Simulation summary

DFT-r2SCAN gives Ba2Ag2TeSF2 [P4mm, tetragonal] a hole–LO-phonon Fröhlich coupling αh of 3.37 and a stabilisation energy of the hole polaron of 96 meV.
DFT-r2SCAN predicts that Rb2Pt(CN)4 [Imma, orthorhombic] has a hole–LO-phonon Fröhlich coupling αh of 11.5.
DFT-r2SCAN predicts that ZnO [P6_3mc, hexagonal] has a hole–LO-phonon Fröhlich coupling αh of 2.22 and a stabilisation energy of the hole polaron of 159 meV.
DFT-r2SCAN gives ZnS [P3m1, trigonal] a hole–LO-phonon Fröhlich coupling αh of 1.19 and a stabilisation energy of the hole polaron of 51 meV.
DFT-r2SCAN gives KMg(NH)(NH2) [Pnma, orthorhombic] a hole–LO-phonon Fröhlich coupling αh of 9.10.
DFT-r2SCAN gives Ba2Nb2TeO10 [Pbca, orthorhombic] a hole–LO-phonon Fröhlich coupling αh of 9.70.
DFT-r2SCAN predicts that Na4Al3Ge3O12Cl sodalite has a hole–LO-phonon Fröhlich coupling αh of 15.1.
DFT-r2SCAN gives LaBi2O4I [P4/mmm, tetragonal] a hole–LO-phonon Fröhlich coupling αh of 3.18 and a stabilisation energy of the hole polaron of 126 meV.